DFT results

At the HSE level, L12 TiPt<sub>3</sub> [Pm-3m] (uniaxially strained by +2% along [111]) shows a density of states within about 0.2 eV of the Fermi level of 0.202 states/eV per atom, a mean Fermi velocity of 3.695 10⁵ m/s, an energy relative to the unstrained cell of 6.965 meV/atom and a uniaxial stress, positive in tension of 7.375 GPa. According to HSE12s, Al3 Pd2 Pt1 [P4/mmm] has a density of states within about 0.2 eV of the Fermi level of 0.254 states/eV per atom.